Calculated properties

Formula, Symmetry, System, Method, Remark, Result
ScGeBiTe4, -, "2D slab, strained +0.75% along both in-plane axes", DFT (PBEsol), -, hole conductivity effective mass (directional harmonic mean) 0.435 m_0; strain-induced change in total energy 0.677 meV per atom; avg. in-plane σ2D (tension > 0) 0.768 N/m
YCuSTe, P21/c, -, DFT (PBEsol), -, hole conductivity effective mass (directional harmonic mean) 0.422 m_0; arithmetic mean of the Voigt and Reuss shear moduli 35.07 GPa; Hill Young's modulus EH 90.81 GPa; Hill-averaged Poisson ratio 0.295; polycrystalline P-wave velocity 4.391 km/s
tetragonal SrLaAlO4, "I4mm, No. 107", -, TASK, doubtful, hole conductivity effective mass (directional harmonic mean) 1.730 m_0
rhombohedral MgIn2SiO6, "R-3, No. 148", -, TASK, -, hole conductivity effective mass (directional harmonic mean) 2.162 m_0